Crystal; Symmetry; System; Method; Intragrain lattice thermal conductivity along a for a grain size of 100 nm [W/mK]; Grain-interior phonon thermal conductivity parallel to b at 100 nm grain size [W/mK]; c-axis κ_ph within one 100 nm crystallite [W/mK]
Na2WTe4O12; C2/c; at 300 K; DFT-r2SCAN; 1.3; 0.96; 1.1
Cs2La2CeS6; C2/m; at 600 K; r²SCAN+rVV10; 1.2; 1.1; 0.61
triclinic Fe1 O7 P2 Zn1; P-1; at T = 600 K; r²SCAN+U; 1.4; 1.8; 1.5
orthorhombic Cu2 S2 Si1 Te2 Zn1; Fmm2; at T = 600 K; DFT-r2SCAN; 1.6; 1.5; 1.1
BaYAgTe2Se; Cmcm; at 300 K; r²SCAN+rVV10; 1.7; 0.86; 1.3
rhombohedral Ba3 Na1 Nb1 O6; R-3c; at T = 300 K; DFT-r2SCAN; 2.1; 2.1; 2.4
Ni3Mo2O8(TeO3); C2/m; at 300 K; r²SCAN+U; 3.4; 3.5; 2.5
monoclinic Fe1 Se4 V2; Cm; at T = 600 K; DFT-r2SCAN; 1.1; 1.6; 0.96
γ-FeO(OH); Cmc21; at T = 600 K; r²SCAN+U+rVV10; 7.8; 2.1; 8.0
triclinic C2H6MnO6P2; P-1; at T = 300 K; r²SCAN+rVV10; 1.7; 2.0; 1.5
alpha-Hf2O(PO4)2; -; at T = 300 K; DFT-r2SCAN; 2.8; 6.5; 2.0
tetragonal ordered Mg0.5Cd0.5GeP2; I-4; at T = 600 K; DFT-r2SCAN; 3.2; 3.2; 2.8
tetragonal Cu1 I2 O2 Sr2; I4/mmm; at T = 300 K; r²SCAN+rVV10; 3.5; 3.5; 0.37
Mg3VO4; P2/c; at 600 K; r²SCAN+U; 8.0; 7.5; 8.4
tetragonal B1 Mg3 N3; P4/mmm; at T = 600 K; DFT-r2SCAN; 7.1; 7.1; 4.0
monoclinic Bi2 O5 Sr2; P21/c; at T = 300 K; DFT-r2SCAN; 1.3; 1.3; 1.6
MnFeSiO4; Pnma; at 600 K; r²SCAN+U; 1.3; 2.5; 2.3
Al6Ge5; R-3c; at 300 K; DFT-r2SCAN; 2.7; 2.7; 3.0
brannerite-type MgV2O6; C2/m; at T = 600 K; r²SCAN+rVV10; 3.4; 5.8; 2.3
rhombohedral Cr3 Ga1 Mn2 Se8; R-3m; at T = 600 K; DFT-r2SCAN; 2.2; 2.2; 2.0
orthorhombic Cu2 Ni1 O3; Pmmn; at T = 300 K; r²SCAN+U; 15; 7.7; 6.0
monoclinic Cr2 Mn1 Na2 Se6; C2/m; at T = 600 K; DFT-r2SCAN; 2.1; 1.8; 0.65
CoVO4; C2/m; at 300 K; r²SCAN+U; 11; 16; 8.7
orthorhombic Mg1 O6 Pt3; Cmmm; at T = 300 K; DFT-r2SCAN; 13; 11; 20